formula	space group	method	density of states at the Fermi energy [per eV per atom]
Ba2ScHfSe6	No. 225	r²SCAN+rVV10	0.36
TaW	No. 74	r2SCAN meta-GGA	0.68
LaYPdGa	No. 38	r2SCAN meta-GGA	0.67
Pt8In2As	No. 123	r2SCAN meta-GGA	0.49
Pt2AuZn7	No. 156	r2SCAN meta-GGA	0.28
LaNi2AsP	No. 129	r2SCAN meta-GGA	0.37
Zr5Pd3	Pmmm	r2SCAN meta-GGA	0.77
Au2MnAl	P4/mmm	r2SCAN meta-GGA	0.28
Y2NiCu	No. 11	r2SCAN meta-GGA	0.61
SrLa3Al2	No. 26	r2SCAN meta-GGA	0.90
LaMgIr2Ge2	P-3m1	r2SCAN meta-GGA	0.60
Ca2Pt3AgSn4	P-4m2	r2SCAN meta-GGA	0.40
Sc2Pd8Au	No. 12	r2SCAN meta-GGA	0.36
Ba2NiRuGa6	R-3m	r2SCAN meta-GGA	0.27
Ca3AuGe3	C2/m	r2SCAN meta-GGA	0.23
TaPt8Ga2	No. 12	r2SCAN meta-GGA	0.68
Zr2MnZn6	No. 164	r2SCAN meta-GGA	0.52
SmRh2B2C	No. 139	r2SCAN meta-GGA	0.32
La2Ni5Ga4	No. 69	r2SCAN meta-GGA	0.64
CrAu14Sb	No. 38	r2SCAN meta-GGA	0.29
Tm4Ni2InGe4	C2/m	r2SCAN meta-GGA	0.28
Hf2WNi	No. 123	r2SCAN meta-GGA	0.78
Mn3Al9Ge	No. 194	r2SCAN meta-GGA	0.50
ZrNbPd14	No. 123	r2SCAN meta-GGA	0.85